| compound | functional | remark | bond dissociation energy (BDE) at 0 K [eV] |
|---|---|---|---|
| gas-phase dissociation CoMe → Co + CH3 | PBE0-D3(BJ)//ωB97X-D3(BJ) | not checked against measurements; the double hybrid and the other functionals disagree | 2.35 |
| dissociation of gaseous HfH into Hf and H atoms | r2SCAN-D4//ωB97X-D3(BJ) | not checked against measurements; an atom's spin-orbit lowering may be too small | 2.80 |